Simulation summary

Crystal & Symmetry & System & Theory & Calculated band-gap energy [eV] & lab value \\
\hline
CsAgH$_{4}$N$_{2}$ & Pm & - & HSE & 2.39 & - \\
La2PtSe & P4/mmm & - & HSE & 0.00 & - \\
ordered ScSb$_{0.2}$P$_{0.8}$ & Immm & - & r²SCAN & 0.00 & - \\
LaNiAl$_{2}$ & Cmcm & - & HSE & 0.00 & - \\
diindium trisulfide (In$_{2}$S$_{3}$) & R$\bar{3}$c & -0.5% biaxial strain in the (10-10) plane & mTASK & 1.93 & unstrained In2S3 (β, I41/amd): band gap = 2.0 eV (direct) \\
Cs2K2Cd4As3P & Cm & - & HSE & 0.60 & - \\
Hg$_{3}$HfTi$_{2}$N$_{6}$ & C2/m & - & HSE & 0.96 & - \\
NaLiTe & Pnma & - & HSE & 3.16 & - \\